Simulation summary

clean Ru(0001) vs. SiOCH modelled as methylated a-SiO2 with 2.8 Si-CH3/nm² and 1.4 OH/nm², initial uptake of tricarbonyl(2,3-dimethylbutadiene)ruthenium after the inhibitor (dimethylamino)trimethylsilane (100 Pa; a layer with a one-molecule gap in each cell wherever it stays, which leaves SiOCH with none), precursor at 10 Pa / transition-state theory on rev-vdW-DF2//r²SCAN+rVV10 (no better than guessing on published processes) (remark: this method missed its lab check on sticking probabilities; first steps on ideal surfaces, not a film's selectivity; one patch of a glass that a learned potential made; the limits are for a further step that takes 1 s or no time; the slab may have a lower form; this approach missed its lab check on selectivity; uptake on Ru(0001) may be too high; uptake on SiOCH may be too low) / lower bound on the base-10 logarithm of the uptake rate on Ru(0001) relative to SiOCH at 250 °C 12.6 / lower bound on the base-10 logarithm of the uptake rate on Ru(0001) relative to SiOCH at 350 °C 11.6 / upper limit of the log10 uptake-rate ratio Ru(0001)/SiOCH at 250 °C 15.0 / upper limit of the log10 uptake-rate ratio Ru(0001)/SiOCH at 350 °C 14.0